With r²SCAN, we obtain for a dilute Ta impurity in tetragonal Zr5BN4 in I4/m a solution enthalpy ΔH_sol of tantalum of 0.84 eV, a dissolution energy of tantalum at saturation of 1.19 eV and a relaxation volume of the Ta solute of -4.2 Å³.
Calculations on a dilute Ta solute in Zr6Ga2C in P21/c with r²SCAN yield a solution enthalpy ΔH_sol of tantalum of 0.37 eV, a dissolution energy of tantalum at saturation of 0.37 eV and a relaxation volume of the Ta solute of -5.9 Å³.